Calculated properties

Q: What does ωB97X-D3(BJ) give for gaseous Mg(OH)(OiPr) (name: hydroxo(isopropoxo)magnesium)?
A: The r(Mg-O) (center to ligand) is 1.763 Å and the angle subtended at Mg by two O atoms is 179 °.

Task: estimate the PBE0-D3(BJ) result for gaseous Mg(hfac)2 (hfac: hexafluoroacetylacetonato).
Answer: Mg-O bond length (central atom to ligand) 1.950 Å, q(Mg) of the central atom, IAO 1.67 e and Bader charge of the central Mg atom 1.78 e